Calculated properties

formula; method; minimum W–W separation [Å]
Σ19 (532)[-111] symmetric tilt grain boundary in bcc W; DFT (r2SCAN); 2.53